Compound; Symmetry; Method; Remark; Result
lead magnesium cadmium fluoride PbMgCdF6; P-31c, No. 163; DFT (r2SCAN); -; "mean Pb Bader volume 22.4 Å³; mean Mg Bader volume 4.5 Å³; mean Cd Bader volume 14.7 Å³; mean F Bader volume 15.9 Å³"
full-Heusler Fe2TiSn; -; DFT (r2SCAN); -; mean Fe spin moment together with the spin it induces in its surroundings 1.37 Bohr magnetons
PbFeIO6; P312, No. 149; hybrid DFT (HSE06); -; "computed smallest direct gap 2.86 eV; computed E_gap with SO coupling 2.67 eV"
La6GeAs3S2; C2/m, No. 12; r2SCAN+rVV10; -; formation energy per atom -1.92 eV per atom
Ba6Au3In; P21/m; DFT (r2SCAN); -; "Drude plasma energy ħΩ_p 1.63 eV; Fermi velocity vF (rms) 2.41 ×10⁵ m/s; ρλ 50.1 ×10⁻¹⁶ Ω m²; ωp,min 1.27 eV; largest principal value of ωp 1.94 eV; ρλ along the most favorable axis 38.8 ×10⁻¹⁶ Ω m²"
ytterbium manganese iridium germanide YbMnIrGe2; I-4m2, No. 119; DFT (r2SCAN); -; "ρλ along the worst axis 29.7 ×10⁻¹⁶ Ω m²; spin polarization P of the electric current 22 %"
YAsP4; P21/m, No. 11; DFT (r2SCAN); -; "elastic stiffness constant C11 114 GPa; elastic stiffness constant C12 38.0 GPa; elastic stiffness constant C13 35.3 GPa; elastic stiffness constant C22 158 GPa; elastic stiffness constant C23 39.0 GPa; elastic stiffness constant C33 145 GPa"
MgHfAu4; C2/m; DFT (r2SCAN); -; DOS at EF 0.30 per eV per atom
Sc6Mg2CO; Fm-3m, No. 225; DFT (r2SCAN); -; formation energy per atom -0.89 eV per atom
KCu4Cl7; Pmn21; r2SCAN+U+rVV10; -; computed Eg (insulating spin channel) 4.22 eV
Ti2Pt2Cu2InAl; P-4m2, No. 115; DFT (r2SCAN); -; "imaginary part of the dielectric constant due to interband transitions at 0.5 eV 1.7; imaginary part of the dielectric constant due to interband transitions at 0.75 eV 3.0; imaginary part of the dielectric constant due to interband transitions at 1 eV 35; imaginary part of the dielectric constant due to interband transitions at 1.25 eV 43; imaginary part of the dielectric constant due to interband transitions at 1.5 eV 31; imaginary part of the dielectric constant due to interband transitions at 2 eV 19"
magnesium scandium tantalum nitride Mg2ScTa3N6; C2/m, No. 12; DFT (r2SCAN); -; "mean Mg Bader volume 4.5 Å³; mean Sc Bader volume 8.6 Å³; mean Ta Bader volume 10.6 Å³; mean N Bader volume 12.8 Å³"
rock salt ScS; Fm-3m, No. 225; DFT (r2SCAN); -; "reflection dip wavelength λ_dip 400 nm; reflectance at the local minimum of the reflection spectrum 2 %"
YPtSi; I41md; DFT (r2SCAN); -; "Y 4d partial density of states at the Fermi level per eV per Y atom 0.64; Pt 5d partial density of states at the Fermi level per eV per Pt atom 0.25; Si 3p partial density of states at the Fermi level per eV per Si atom 0.47"
intermetallic TiFeRhPt; I-4m2, No. 119; DFT (r2SCAN); -; "reflection dip wavelength λ_dip 460 nm; reflectance at the local minimum of the reflection spectrum 56 %"
RbHSO4; P21/c, No. 14; DFT (r2SCAN); -; "elastic stiffness constant C11 43.4 GPa; elastic stiffness constant C12 15.2 GPa; elastic stiffness constant C13 11.8 GPa; elastic stiffness constant C22 36.6 GPa; elastic stiffness constant C23 19.7 GPa; elastic stiffness constant C33 29.0 GPa"
potassium copper fluoride K2CuF4; Cmce, No. 64; DFT (r2SCAN); -; "conduction-band effective mass along c 4.2 mₑ; me* along b 4.7 mₑ"
cesium silver cadmium fluoride Cs4AgCd3F12; I4/mmm, No. 139; DFT (r2SCAN); -; highest spin moment in any atom-centred sphere 0.56 Bohr magnetons
barium cobalt iridium arsenide BaCoIrAs2; I-4m2, No. 119; DFT (r2SCAN); metallic, and in good metals electrons carry most of the heat; "B/G ratio 2.18; longitudinal sound velocity vL 3.77 km s⁻¹; sound velocity vT (shear mode) 2.01 km s⁻¹; average sound velocity 2.25 km s⁻¹; Debye temperature TD 242 K; lower limit of lattice thermal conductivity 0.57 W/mK"
intermetallic Y12Co5Ga; Immm, No. 71; DFT (r2SCAN); -; formation energy per atom -0.15 eV per atom
lithium oxide LiO3; Imm2, No. 44; DFT (r2SCAN); -; "m*_DOS (electrons) 5.4 mₑ; effective density of states in the conduction band at room temperature 3.1e+20 cm^-3; ΔE to next CB (same spin) 4.57 eV; hole eff. mass 6.2 mₑ; density of states effective mass of holes 13 mₑ; valence band effective density of states Nv at room temperature 1.1e+21 cm^-3"
intermetallic ScCuAg2; I-4m2, No. 119; DFT (r2SCAN); -; "perceptual lightness L* 74; CIELAB a* 7; b* (CIELAB color) 6; chroma (C*ab) 9"
calcium zinc antimonide Ca2ZnSb2; Ibam, No. 72; r2SCAN+rVV10; -; "Drude plasma energy ħΩ_p 0.57 eV; Fermi velocity vF (rms) 2.85 ×10⁵ m/s; ρλ 436 ×10⁻¹⁶ Ω m²; ωp,min 0.54 eV; largest principal value of ωp 0.64 eV; ρλ along the most favorable axis 368 ×10⁻¹⁶ Ω m²"
titanium iron silicide Ti2Fe3Si4; Cmce, No. 64; DFT (r2SCAN); -; volume per atom 12.6 Å^3/atom